Simulation summary

C9H19BN4O5 in Cc; r²SCAN+rVV10; occupation n_2p per C atom 2.7; mean energy of the filled carbon 2p states measured from the valence band edge -5.76 eV; occupation n_1s per H atom 0.6; mean energy of the filled hydrogen 1s states measured from the valence band edge -5.95 eV; occupation n_2p per B atom 1.0; mean energy of the filled boron 2p states measured from the valence band edge -6.33 eV
CaLaPuN3 in P21/m; DFT-r2SCAN; occupation n_5f per Pu atom 5.0; mean energy of the filled plutonium 5f states measured from the valence band edge -1.18 eV; occupation n_2p per N atom 4.1; mean energy of the filled nitrogen 2p states measured from the valence band edge -2.16 eV